Computed values

double perovskite NaLa<sub>2</sub>RuO<sub>6</sub>, transition: Néel | HSE06 fit to orders | Curie-Weiss temperature from HSE06 energy mapping: -23 K